Simulation summary

According to RPBE on rescaled r2SCAN geometries, a freestanding 0.8-nm-diameter nanowire oriented along the [010] direction of NiSi (nickel monosilicide) [Pnma] (14 atoms per repeat, as Ni7Si7) (remark: partly reconstructed from the ideal cut; functionals differ widely on its moments; its moments gain little, and may vanish with more k-points) has a largest atomic moment, m_max of 0.00 Bohr magnetons. At the RPBE ΔSCF on r2SCAN+rVV10 geometries level, an O atom (bonded to C and Ti) of intact adsorbed Ti(OMe)4 on clean NiAl(110) surface (coverage 1.08 per nm²) (remark: not checked against measurements) shows a core-level O 1s binding-energy shift (relative to O bonded to C and Ti in gaseous Ti(OMe)4, after adding the adsorbate-free surface's work function) of -0.92 eV. According to PBEsol + Landauer transport, the bcc W(110) / CsCl-type RhAl(110) junction (listed from the bottom up, matched at 11:6 surface cells, strained by up to 0.9%, each crystal's close-packed rows turned from the last one's by 9°) (remark: the same calculation in r2SCAN missed its lab check on sharp joins of pure metals; an idealized interface) has an area-specific resistance of 3.79 fΩ m², an average probability that an electron coming from the lower W is reflected of 80.0 %, an average electron reflection probability on incidence from the upper RhAl of 56.3 % and a Landauer conductance per unit cross-sectional area of 0.1800 ×10¹⁵ S/m². According to r2SCAN on r2SCAN+rVV10 geometries, a surface W atom (bonded to 10 W, and to F of the adsorbate; level with the adsorbate-free surface's top heavy atom) beside intact adsorbed hexafluoroacetylacetone (enol) on bare W(110) (coverage 0.88 per nm²) has a W Bader charge (ground state) of 0.11 e and a Bader charge on core-ionised W, counting the hole's positive charge of -0.46 e. At the HSE06 on r2SCAN geometries level, a Zn atom (neighbours O at 1.98, 1.99 and 2.01 Å; H at 1.61 Å; nearest metal In at 2.77 Å; 1.61 Å from the defect) at interstitial H (charge -1; as H on metal; nearest metals Zn at 1.6 Å, In at 1.8 Å, In at 3.0 Å, Ga at 3.2 Å and In at 3.2 Å) in amorphous In-Ga-Zn-O (In:Ga:Zn = 4:1:1) (remark: such values missed their lab check; a learned potential made the glass; usually not the lowest form at this charge) shows a zinc-67 quadrupolar coupling C_Q of 20.2 MHz and an EFG tensor asymmetry of 0.36. According to ωB97M-V/SMD//B3LYP-D4, Ge–Si bond cleavage in GeHF₂-SiH₃ (a cluster model of SiGe) by OH⁻ in aqueous solution (3 further explicit waters, etchant at 1 mol/L, associative path) (remark: this method missed its lab check; rough, as its top isn't a saddle; ωB97M-V's barriers for Ge and SiGe are far above those from measured etch rates) has a gas-phase electronic term ΔE‡_gas of the Gibbs energy of activation at 25 °C of 134.9 kJ/mol, a solvation part of ΔG_act (continuum model, T = 25 °C) of 10.6 kJ/mol, a ΔZPE‡ at 25 °C of -10.5 kJ/mol, a thermal enthalpy correction to ΔG‡ (excluding ZPE) at 25 °C of -0.8 kJ/mol and an entropic barrier −TΔS‡ at 25 °C of -2.6 kJ/mol. According to r2SCAN+rVV10, the reaction Si-O + H2O → Si-OH + H-O of one molecule with one Si-O bond in p-OSG (SiCOH) with 2 CH3 per 3 Si (cell composition Si₂₇C₁₈O₄₅H₅₄) (at one 1.63 Å bond picked as typical, with the attacked Si bonded to 3 O and 1 C, and the leaving O to 2 Si at an angle of 133° to the bond, in the product) (remark: the glass is a bond-switching model) has a Si(attacked)–O(leaving) distance of 3.18 Å, an interatomic distance from the attacked Si center to the O of the reacting molecule of 1.63 Å, a separation of the migrating hydrogen from the molecule-derived oxygen of 3.29 Å and an O(leaving)–H(transferred) distance of 0.97 Å. According to r2SCAN ΔSCF on r2SCAN+rVV10 geometries, a C atom (in C6H18N3Sn; bonded to 3 H and N; C-N 1.47 Å; one of 5 alike) of reacted Sn(NMe2)4 (split into C6H18N3Sn (on Ru) and C2H6N (on Ru)) on Ru(0001)-(2×2) with 0.25 ML of O in hcp sites (coverage 0.99 per nm²) (remark: not checked against measurements; other products may be lower) has a Fermi-referenced carbon 1s binding energy plus the adsorbate-free surface's work function, minus the 1s binding energy of carbon bonded to 3 H and N in gaseous Sn(NMe2)4 of -0.86 eV, a C 1s core-level shift excluding final-state screening (vs. C coordinated to 3 H and one N in Sn(NMe2)4 gas, adsorbate-free substrate work function added) of 1.23 eV and a final-state (screening) part of the C 1s shift (relative to C bonded to 3 H and N in gaseous Sn(NMe2)4, after adding the adsorbate-free surface's work function) of -2.09 eV. According to rev-vdW-DF2, pseudomorphic Pd on Ti(0001) (remark: the same calculation in r2SCAN+rVV10 missed its lab check on wetting; the slab's magnetism may be an artefact) has an energy cost per film atom of growing monolayer 1 from strain-free bulk metal (negative when wetting is favoured) of -1.25 eV, a formation energy per atom of monolayer 2 relative to the unstrained bulk metal of 0.29 eV, a formation energy per atom of monolayer 3 relative to the unstrained bulk metal of 0.12 eV, a change in surface energy on adding the first monolayer, relative to the bulk metal of -2.71 J m-2, an adsorption energy per atom of the first monolayer, free-atom reference (positive = exothermic) of 5.27 eV and an energy per atom to bury the first monolayer beneath the top substrate layer of 0.55 eV. At the r2SCAN+rVV10 level, ZnO (wurtzite), Be content 33.3% of cation sites (stress-free, one quasi-random Zn32Be16O48 cell, uniform polarization reversal through the layered hexagonal structure) shows a cell volume per cation at the saddle point of 20.10 Å^3, a lattice parameter ratio c/a of the transition-state structure of 1.487 and a computed band gap E_g (at the transition state) of 2.38 eV. At the HSE06-D3(BJ)//r2SCAN+rVV10 level, the reaction [C6H4N3]* + Mo(CO)6 → [C6H4N3]Mo(CO)5* + CO at a full inhibitor layer of benzotriazole (bound by benzotriazole + NH2* → C6H4N3* + NH3; 3.4 per nm²), less one molecule per cell, on amorphous Si₃N₄ surface with 4.3 NH₂ nm⁻² and 4.3 NH nm⁻² (1.16 nm² cell) (remark: not checked against measurements; its edge-sharing tetrahedra may be unusually reactive; one patch of a glass that a learned potential made; the separated products may be too high; the slab has a lower form) shows a reaction energy including product desorption, relative to the separated reactants of 0.49 eV. According to r²SCAN, an O atom (bonded to 2 In and 2 Zn; to 3 In and 1 Zn without the defect; 2.24 Å from the defect) at an O vacancy (charge +2; the missing O was bonded to 2 In and 2 Zn; nearest metals Zn at 2.0 Å, Zn at 2.4 Å, In at 2.4 Å, In at 2.7 Å and Zn at 3.0 Å) in amorphous In-Ga-Zn-O (In:Ga:Zn = 5:1:6) (remark: such values missed their lab check; a learned potential made the glass) has a ¹⁷O C_Q of 1.78 MHz and an EFG tensor asymmetry of 0.87.